Calculations on a Zn atom (bonded to 4 O; 3.61 Å from the defect) at interstitial H (charge -1; as H on metal; nearest metals Zn at 1.7 Å, Zn at 1.9 Å, Zn at 2.1 Å, Ga at 2.7 Å and Zn at 2.7 Å) in amorphous InGaZnO4 of low density (5.53 g/cm³) with LAK on r²SCAN geometries (remark: such values missed their lab check; a learned potential made the glass; usually not the lowest form at this charge) yield a ⁶⁷Zn quadrupole coupling constant (C_Q) of 30.8 MHz.

Calculations on a Zn atom (bonded to 4 O at 1.90 to 2.04 Å) (the lower in coupling of 2 such) in amorphous 5:1:6 indium-gallium-zinc oxide (no defects, quench #4) with HSE06 on r²SCAN geometries (remark: such values missed their lab check; a learned potential made the glass) yield a ⁶⁷Zn quadrupole coupling constant (C_Q) of -21.8 MHz.

Calculations on a Zn atom (bonded to 5 O; to 4 O without the defect; 3.98 Å from the defect) at an O vacancy (charge +2; the missing O was bonded to 1 In and 3 Zn; nearest metals In at 2.1 Å, Zn at 2.3 Å, Zn at 2.7 Å, Zn at 3.1 Å and Zn at 3.2 Å) in a-In-Zn-O (cation ratio In:Zn = 1:3) with LAK on r²SCAN geometries (remark: such values missed their lab check; a learned potential made the glass) yield a ⁶⁷Zn quadrupole coupling constant (C_Q) of -25.3 MHz.

Calculations on a Zn atom (bonded to 4 O; 2.69 Å from the defect) (the lower in coupling of 2 such) at interstitial H (charge -1; as H on metal; nearest metals Zn at 1.6 Å, Zn at 1.7 Å, Zn at 2.7 Å, Zn at 2.7 Å and Zn at 2.8 Å) in a-In-Zn-O (cation ratio In:Zn = 1:5) with r2SCAN (remark: such values missed their lab check; a learned potential made the glass; usually not the lowest form at this charge) yield a ⁶⁷Zn quadrupole coupling constant (C_Q) of -15.8 MHz and an electric field gradient asymmetry parameter of 0.77.